Calculated properties

Formula, Symmetry, Case, Functional, Remark, Result
SrPtIn, P-62m, -, DFT (PBEsol), -, lowest zone-center optical phonon frequency (negative if imaginary) 62.62 cm^-1
ordered Hf0.5Zr0.25Ti0.25Se2, No. 156, "neutral selenium vacancy (VSe) (site 1 of 8), relative to the pure elements, supercell of 36 atoms", BEEF-vdW, doubtful: it includes the strain energy of another functional's geometry, formation energy 3.38 eV
Sr3Cr2O8, No. 5, -, DFT (r2SCAN), -, max. atomic spin moment m_s 0.817 Bohr magnetons
K3AlO3, No. 12, "substitutional lead impurity at the aluminum site (PbAl), substituted fraction x = 1/4", DFT (r2SCAN), -, substitution energy E_sub 6.37 eV
In4Al3P4As3, No. 8, "substitutional sulfur impurity at the phosphorus site (SP) (site 3 of 4), substituted fraction x = 1/12", DFT (r2SCAN), doubtful, substitution energy E_sub 0.39 eV
In5Ga2P5As2, Imm2, "neutral In vacancy (site 4 of 5), 28-atom cell, from the pure elements", DFT (PBEsol), -, formation energy 4.14 eV
Au2GaSn2, Cmc21, "(010) surface, 13.0 Å film", DFT (LDA), -, DOS near E_F (about ±0.2 eV) 0.329 states/eV per atom
Ag3In, No. 139, -, OFR2, "doubtful: the k-mesh, or the interpolation on it, may be too coarse", DOS near E_F (about ±0.4 eV) 0.305 states/eV per atom
Ba2Au3Sn4Ge, P-4m2, "neutral Au vacancy (4-fold site), 30-atom cell", DFT (r2SCAN), -, DOS near E_F (about ±0.4 eV) 0.394 states/eV per atom
GeSi5, No. 13, "(001) surface plane, d_slab = 4.1 Å, hydrogen termination", hybrid DFT (HSE06), -, ionisation energy 6.17 eV
CaAl2Si2-type BaMg2As2, -, "(11-20) surface plane, d_slab = 8.9 Å", DFT (r2SCAN), -, EA 2.47 eV
Ga6AlAs4Sb3, No. 8, "neutral gallium-on-arsenic antisite (GaAs) (site 1 of 4), 42 atoms/cell", DFT (LDA), -, theoretical energy separation between the highest filled and lowest empty states 0.000 eV